DFT results

With r2SCAN+rVV10, we obtain for cubic HfO2(111)/ML HfS2 (remark: this method missed its lab check) an out-of-plane static permittivity of the film's bulk crystal of 31.9 and a bulk electronic dielectric constant of the film material normal to the interface of 4.93. Calculations on P4/nmm LaOBr(001) on Fm-3m Ir(100) with r2SCAN+rVV10 (remark: this method missed its lab check) yield an out-of-plane static permittivity of the film's bulk crystal of 11.1 and a bulk electronic dielectric constant of the film material normal to the interface of 4.27. Calculations on X1-La2SiO5(010)/bcc W(100) with r2SCAN+rVV10 (remark: this method missed its lab check) yield an out-of-plane static permittivity of the film's bulk crystal of 14.5 and a bulk electronic dielectric constant of the film material normal to the interface of 3.65. Calculations on cubic SrF2(111)/ML MoS2 with r2SCAN+rVV10 (remark: this method missed its lab check) yield an out-of-plane static permittivity of the film's bulk crystal of 6.49 and a bulk electronic dielectric constant of the film material normal to the interface of 2.18. Calculations on rhombohedral YOF(0001)/ML HfSe2 with r2SCAN+rVV10 (remark: this method missed its lab check) yield an out-of-plane static permittivity of the film's bulk crystal of 11.3 and a bulk electronic dielectric constant of the film material normal to the interface of 3.11. With r2SCAN+rVV10, we obtain for Pca21 ZrO2(100) on Im-3m Mo(100) (remark: this method missed its lab check) an out-of-plane static permittivity of the film's bulk crystal of 21.5 and a bulk electronic dielectric constant of the film material normal to the interface of 4.96. With r2SCAN+rVV10, we obtain for triclinic HfZrO4(001)/cubic Fe(110) (remark: this method missed its lab check) an out-of-plane static permittivity of the film's bulk crystal of 15.5 and a bulk electronic dielectric constant of the film material normal to the interface of 4.53. With r2SCAN+rVV10, we obtain for Pca21 HfO2(100) on Pnma NiSi(001) (remark: this method missed its lab check) an out-of-plane static permittivity of the film's bulk crystal of 18.5 and a bulk electronic dielectric constant of the film material normal to the interface of 4.67. With r2SCAN+rVV10, we obtain for tetragonal LaOCl(001)/ML WSe2 (remark: this method missed its lab check) an out-of-plane static permittivity of the film's bulk crystal of 10.5 and a bulk electronic dielectric constant of the film material normal to the interface of 3.95. Calculations on cubic BaF2(110)/hexagonal Ru(10-10) with r2SCAN+rVV10 (remark: this method missed its lab check) yield an out-of-plane static permittivity of the film's bulk crystal of 7.33 and a bulk electronic dielectric constant of the film material normal to the interface of 2.30. With r2SCAN+rVV10, we obtain for Pnma SrZrO3(001) on Pm-3m FeCo(110) (remark: this method missed its lab check) an out-of-plane static permittivity of the film's bulk crystal of 31.2 and a bulk electronic dielectric constant of the film material normal to the interface of 4.29. With r2SCAN+rVV10, we obtain for cubic ZrO2(110) (distorted by relaxation)/bcc Nb(110) (remark: this method missed its lab check) an out-of-plane static permittivity of the film's bulk crystal of 37.8 and a bulk electronic dielectric constant of the film material normal to the interface of 5.33. Calculations on R-3c LaAlO3(01-12), distorted by relaxation, on monolayer WS2 with r2SCAN+rVV10 (remark: this method missed its lab check) yield an out-of-plane static permittivity of the film's bulk crystal of 25.7 and a bulk electronic dielectric constant of the film material normal to the interface of 4.44. With r2SCAN+rVV10, we obtain for monoclinic HfZrO4(001)/fcc Cu(100) (remark: this method missed its lab check) an out-of-plane static permittivity of the film's bulk crystal of 19.9 and a bulk electronic dielectric constant of the film material normal to the interface of 4.82. With r2SCAN+rVV10, we obtain for P4/nmm LaOF(101) on I4/mmm WSi2(110) (remark: this method missed its lab check) an out-of-plane static permittivity of the film's bulk crystal of 13.5 and a bulk electronic dielectric constant of the film material normal to the interface of 3.42. Calculations on tetragonal ZrO2(101)/ML HfS2 with r2SCAN+rVV10 (remark: this method missed its lab check) yield an out-of-plane static permittivity of the film's bulk crystal of 49.9 and a bulk electronic dielectric constant of the film material normal to the interface of 5.11. With r2SCAN+rVV10, we obtain for cubic SrF2(110)/β-Mo2N(001) (remark: this method missed its lab check) an out-of-plane static permittivity of the film's bulk crystal of 6.49 and a bulk electronic dielectric constant of the film material normal to the interface of 2.18. With r2SCAN+rVV10, we obtain for rock-salt MgO(100)/rutile RuO2(100) (remark: this method missed its lab check) an out-of-plane static permittivity of the film's bulk crystal of 9.38 and a bulk electronic dielectric constant of the film material normal to the interface of 3.01. Calculations on R-3c LaAlO3(10-14), distorted by relaxation, on Fm-3m Al(110) with r2SCAN+rVV10 (remark: this method missed its lab check) yield an out-of-plane static permittivity of the film's bulk crystal of 26.4 and a bulk electronic dielectric constant of the film material normal to the interface of 4.42. With r2SCAN+rVV10, we obtain for tetragonal MgF2(100)/rutile RuO2(100) (remark: this method missed its lab check) an out-of-plane static permittivity of the film's bulk crystal of 5.29 and a bulk electronic dielectric constant of the film material normal to the interface of 1.96. Calculations on orthorhombic PbZrO3(001) (distorted by relaxation)/fcc Rh(100) with r2SCAN+rVV10 (remark: this method missed its lab check) yield an out-of-plane static permittivity of the film's bulk crystal of 89.1 and a bulk electronic dielectric constant of the film material normal to the interface of 5.72. With r2SCAN+rVV10, we obtain for orthorhombic LaScO3(100)/orthorhombic SrRuO3(100) (remark: this method missed its lab check) an out-of-plane static permittivity of the film's bulk crystal of 28.2 and a bulk electronic dielectric constant of the film material normal to the interface of 4.65. Calculations on trigonal Ca(OH)2(0001)/fcc Al(111) with r2SCAN+rVV10 (remark: this method missed its lab check) yield an out-of-plane static permittivity of the film's bulk crystal of 4.34 and a bulk electronic dielectric constant of the film material normal to the interface of 2.49. With r2SCAN+rVV10, we obtain for hexagonal BN(0001)/fcc Al(111) (remark: this method missed its lab check) an out-of-plane static permittivity of the film's bulk crystal of 3.34 and a bulk electronic dielectric constant of the film material normal to the interface of 2.77. With r2SCAN+rVV10, we obtain for cubic BaF2(111)/cubic RuAl(111) (remark: this method missed its lab check) an out-of-plane static permittivity of the film's bulk crystal of 7.33 and a bulk electronic dielectric constant of the film material normal to the interface of 2.30. With r2SCAN+rVV10, we obtain for SiO2(101) (P41212)/graphene (remark: this method missed its lab check) an out-of-plane static permittivity of the film's bulk crystal of 4.01 and a bulk electronic dielectric constant of the film material normal to the interface of 2.25. Calculations on monoclinic Nb2O5(100)/hexagonal Ru(0001) with r2SCAN+rVV10 (remark: this method missed its lab check) yield an out-of-plane static permittivity of the film's bulk crystal of 39.3 and a bulk electronic dielectric constant of the film material normal to the interface of 5.78. Calculations on R-3c Ga2O3(0001) on monolayer WSe2 with r2SCAN+rVV10 (remark: this method missed its lab check) yield an out-of-plane static permittivity of the film's bulk crystal of 17.9 and a bulk electronic dielectric constant of the film material normal to the interface of 3.95. With r2SCAN+rVV10, we obtain for fluorite CaF2(110)/fcc Rh(110) (remark: this method missed its lab check) an out-of-plane static permittivity of the film's bulk crystal of 7.05 and a bulk electronic dielectric constant of the film material normal to the interface of 2.20. Calculations on tetragonal LaOBr(001)/fluorite-type NiSi2(110) with r2SCAN+rVV10 (remark: this method missed its lab check) yield an out-of-plane static permittivity of the film's bulk crystal of 11.1 and a bulk electronic dielectric constant of the film material normal to the interface of 4.27. Calculations on tetragonal LaOF(001)/δ-NbN(100) with r2SCAN+rVV10 (remark: this method missed its lab check) yield an out-of-plane static permittivity of the film's bulk crystal of 10.7 and a bulk electronic dielectric constant of the film material normal to the interface of 3.15. With r2SCAN+rVV10, we obtain for HfO2(010) (Pbca)/fcc Cu(100) (remark: this method missed its lab check) an out-of-plane static permittivity of the film's bulk crystal of 22.4 and a bulk electronic dielectric constant of the film material normal to the interface of 4.88.